Calculated properties

SevenNet-l3i5+D3(BJ) (machine-learned potential) run on monoclinic ordered BiSbS₀.₅Te₂.₅ [Cm] finished: wavenumber of the lowest-lying optical phonon at the Brillouin zone centre (negative if imaginary) = 33.78 cm⁻¹
PET-OMat-S (machine-learned potential) run on tetragonal Y₅ScCu₄ [P4/mmm] finished: wavenumber of the lowest-lying optical phonon at the Brillouin zone centre (negative if imaginary) = 42.76 cm⁻¹
DFT-PBEsol run on Mg3PdZn [C2/m] finished: wavenumber of the lowest-lying optical phonon at the Brillouin zone centre (negative if imaginary) = 40.15 cm⁻¹
PET-OMat-S (machine-learned potential) run on Ir4Ni5 [I4/mmm] finished: wavenumber of the lowest-lying optical phonon at the Brillouin zone centre (negative if imaginary) = 117.2 cm⁻¹
PET-OMAD-S (machine-learned potential) run on orthorhombic ZrNb₂C₂ [Immm] finished: wavenumber of the lowest-lying optical phonon at the Brillouin zone centre (negative if imaginary) = 187.6 cm⁻¹
DFT-PBEsol run on tetragonal YCo₄Sn₆ [I4̄2m] finished: wavenumber of the lowest-lying optical phonon at the Brillouin zone centre (negative if imaginary) = 60.98 cm⁻¹
DFT-PBEsol run on hexagonal TaNiCu [P6̄m2] finished: wavenumber of the lowest-lying optical phonon at the Brillouin zone centre (negative if imaginary) = 95.36 cm⁻¹
DFT-PBEsol run on CoPt4Ni4 [I4/mmm] finished: wavenumber of the lowest-lying optical phonon at the Brillouin zone centre (negative if imaginary) = 80.36 cm⁻¹
DFT-PBEsol run on Mg2ScCu [I4/mmm] finished: wavenumber of the lowest-lying optical phonon at the Brillouin zone centre (negative if imaginary) = 70.70 cm⁻¹
PET-MAD-S 1.6 (machine-learned potential) run on tetragonal Pd₇CuP₂ [I4/mmm] finished: wavenumber of the lowest-lying optical phonon at the Brillouin zone centre (negative if imaginary) = 57.18 cm⁻¹
MACE-MPA-0 (machine-learned potential) run on tetragonal Hf₂Zr₂NbN₅ [I4mm] finished: wavenumber of the lowest-lying optical phonon at the Brillouin zone centre (negative if imaginary) = 67.95 cm⁻¹
SevenNet-l3i5 (machine-learned potential) run on monoclinic ordered K₀.₅Na₀.₅TlO [Cm] finished: wavenumber of the lowest-lying optical phonon at the Brillouin zone centre (negative if imaginary) = 42.66 cm⁻¹
PET-OMAD-S (machine-learned potential) run on tetragonal Ag₄SnSb [P4/mmm] finished: wavenumber of the lowest-lying optical phonon at the Brillouin zone centre (negative if imaginary) = 48.47 cm⁻¹
DFT-PBEsol run on rhombohedral Y₂InP [R3̄m] finished: wavenumber of the lowest-lying optical phonon at the Brillouin zone centre (negative if imaginary) = 93.12 cm⁻¹
PBEsol+D3 run on CsIF [I4/mmm] finished: wavenumber of the lowest-lying optical phonon at the Brillouin zone centre (negative if imaginary) = 29.54 cm⁻¹
PET-OMat-S (machine-learned potential) run on trigonal SrAu₂Ga₂Sn [P3̄m1] finished: wavenumber of the lowest-lying optical phonon at the Brillouin zone centre (negative if imaginary) = 17.97 cm⁻¹